Calculated properties

1. zinc blende aluminum phosphide (No. 216), Re(Al), with the pure elements as reservoirs: rev-vdW-DF2 with HSE06 band edges (remark: not checked against measurements) defect formation energy with E_F halfway between the VBM and CBM 3.52 eV, ground-state defect charge for E_F − E_V = E_g/2 0.00 e
2. zinc-blende InP (F-43m), O on P's site next to a vacancy of In, charge -2, C3v symmetry: PBEsol at r2SCAN's lattice (remark: the cell may be too small) mean bond length d_O–In from the defect O to its 3 nearest In atoms (64-atom host supercell, 1×1×1 k-mesh) 2.190 Å
3. alpha-Al2O3 (R-3c), Ga on Al's site next to interstitial Cu, charge 0, spin 1/2, about C3 symmetry, nucleus: Ga with 3 O at 1.91 to 1.92 Å and 1 Cu at 2.10 Å, part of the defect and with the most spin: DD-PBE0 on HSE06 geometries (remark: this charge is never the stable one; the isotropic part lacks core polarization) A_iso(⁶⁹Ga) 6006 MHz, dipolar hyperfine coupling T(⁶⁹Ga) (A∥ = A_iso + 2T) 55.1 MHz
4. the reaction AlH2(Me-amd)* → AlH(Me-amd)* + H* on Al-terminated NiAl(100), Me-amd: N,N'-dimethylacetamidinate: harmonic transition-state theory on rev-vdW-DF2 (remark: this method missed its lab check on barriers) log10 k_fwd (s⁻¹) at 200 °C 7.8, log10 k_fwd (s⁻¹) at 300 °C 8.8, log10 k_fwd (s⁻¹) at 400 °C 9.6, log10 k_b (s⁻¹ per site, unit coverages) at 300 °C 9.3, log10 of the reactive sticking probability at 300 °C 0.0
5. IrF6_ad on the IrAl(110) facet terminated by both Al and Ir and already bearing CH3CH(CH2)CH3 at a surface density of 2.9 nm⁻², 1.02 nm² cell: rev-vdW-DF2 (remark: this method missed its lab check on clean surfaces) E_ad (negative = bound) -5.29 eV
6. MgZnSe2 (P-4m2), C on Zn's site, an ordered alloy: r2SCAN+rVV10 with HSE06 band edges (remark: such peaks were too low in GaN) emission maximum assuming radiative electron capture by a center of charge +1 0.73 eV
7. adsorbate-free anatase TiO2(101), reaction Ti(tfac)3* + Htfac(g) → Ti(tfac)4* + H* (on O) (tfac = trifluoroacetylacetonate) at a top Ti atom (originally bonded to 5 O), 1.55 nm² cell: RPBE//r2SCAN+rVV10 (remark: not checked against measurements; a state may be metastable; crowded by its periodic images) reaction energy of the ligand's uptake 1.11 eV
8. reaction Ti(CH3)2Cp2(g) + SiCl4(g) → TiSi(s) + 6 C2H2(g) + 4 HCl(g): ωB97M-V with measured sublimation enthalpies and rev-vdW-DF2's formation energy of the solid (remark: this method missed its lab check) ΔH_r at 298 K 15.25 eV
9. titanium carbide (No. 225), Ga(Ti): RPBE on r2SCAN geometries (remark: not checked against measurements) defect formation energy of dissolved Ga, chemical potentials fixed by bulk Ga and bulk Ti 5.44 eV
10. monoclinic β-Ga2O3 (C2/m) with 1.11% of the O atoms replaced by Se (6.3×10²⁰ cm⁻³), periodic array of neutral dopants, site beside 3 Ga (1 of them tetrahedral), at the undoped r2SCAN lattice, no spin-orbit coupling: TASK on r2SCAN geometries (remark: not checked against measurements) calculated band center of the second-lowest in-gap dopant band relative to E_VBM 0.73 eV, calculated bottom of the second impurity band from the bottom of the gap, referenced to the valence band maximum 0.63 eV, calculated second-lowest in-gap impurity-band top, E − E_VBM 0.85 eV, band filling of the second-lowest impurity band inside the gap 100 %, share on Se of the second-lowest impurity band in the gap 37 %, fraction on the neighbours of Se of the second-lowest impurity band in the gap 8 %
11. adsorbed Al monomer at a type-B step (triangular microfacet) on Pt(111): DFT-PBEsol (remark: the same calculation in r2SCAN+rVV10 missed its lab check on barriers) upper-terrace diffusion barrier (hopping) 0.259 eV, hop barrier for an adatom attached at the step's foot, moving along the step 0.266 eV, barrier for adatom descent by rolling over the step edge, from the upper-edge site 0.394 eV, ESB for a descending hop (descent transition state relative to terrace transition state) 0.191 eV, descent saddle-point energy for the exchange mechanism, relative to the upper-edge adsorption site 0.380 eV, Schwoebel barrier for exchange at the step edge (descent saddle less terrace saddle) 0.177 eV
12. 4H-SiC (P63mc), Sc on Si's site next to Si on C's site, 4H polytype, charge 0, spin 1/2, on the quasi-cubic site of C and the quasi-cubic site of Si, about C3v symmetry, nucleus: Sc with 4 C at 2.07 to 2.28 Å and 4 Si at 2.53 to 2.63 Å, part of the defect, 2.53 Å from the atom with the most spin: hybrid DFT (HSE06) (remark: transition-metal guests' couplings missed their lab check) ⁴⁵Sc isotropic hfc constant 36.9 MHz, axial ⁴⁵Sc HFC parameter b (A_∥ = A_iso + 2b) 27.6 MHz
13. Si(110):Cl, neutral N atom on Si's site, 1.25 nm² cell: rev-vdW-DF2//r2SCAN+rVV10 (remark: r2SCAN+rVV10 missed its lab check; includes a rearrangement of the surface; includes the strain of a crowded layer; other bonds change too; the dopant has lost some of that site's bonds) E(top layer) − E(layer 6) -0.84 eV
14. the aqueous cleavage of the B-O bond of B(OH)2-OSi(OH)3 (a cluster model of borosilicate glass) by acid hydrolysis with H3O⁺, 4 further explicit waters, etchant at 1 mol/L, associative path: ωB97M-V/C-PCM//B3LYP-D4 (remark: this method missed its lab check; the change with temperature is unreliable; probably too high, as the hydronium must stay beside the bond) log10 of the Eyring rate constant per bond (s⁻¹) at 80 °C and 1 M etchant 0.6, log10 of the Eyring rate constant per bond (s⁻¹) at 160 °C and 1 M etchant 0.9
15. CoH(PF3)4(ads) on CoSi2(111) with Si termination and a precoverage of 6.1 Si/nm², 1.49 nm² cell: rev-vdW-DF2 q_ads (Bader) -0.15 e, ΔΦ_ads -0.07 eV, highest harmonic wavenumber of the adsorbate 1933 cm-1
16. rutile SnO2 (P42/mnm), Hg on Sn's site, charge 0, spin 1, about D2h symmetry, nucleus: Sn with 6 O at 2.04 to 2.07 Å, 3.23 Å from the atom with the most spin, mean of 2 alike: DD-PBE0 on HSE06 geometries (remark: the isotropic part lacks core polarization) a_iso(¹¹⁹Sn) 128 MHz, anisotropic ¹¹⁹Sn hyperfine coupling constant b (A∥ = a + 2b) -1.43 MHz